transition-state theory on r2SCAN+rVV10 predicts that a single F adatom on bare InP(110) (remark: this method missed its lab check on barriers; the search for paths was incomplete; a saddle lies slightly off the traced path; a lower route may have been missed) has a single-path hopping rate in the second most favourable direction at 25 °C of 3.6e-05 s⁻¹, a single-path hopping rate in the second most favourable direction at 100 °C of 0.090 s⁻¹, a single-path hopping rate in the second most favourable direction at 250 °C of 690 s⁻¹ and a single-path hopping rate in the second most favourable direction at 400 °C of 98000 s⁻¹.